DFT results

IrCu intermetallic (P-6m2) | PET-OMat-S (machine-learned potential) | bulk modulus 222 GPa